First-principles data

sulvanite-type copper vanadium telluride was studied in r²SCAN+rVV10, where its elastic stiffness C11 equals 65.1 GPa, its elastic stiffness C12 equals 23.0 GPa and its elastic stiffness C44 equals 23.0 GPa.